Simulation summary

cubic lead titanate [Pm-3m], Pm-3m starting model by r2SCAN meta-GGA (remark: doubtful: it includes the strain energy of another functional's geometry) -> energy relative to the P4mm structure 27.51 meV/atom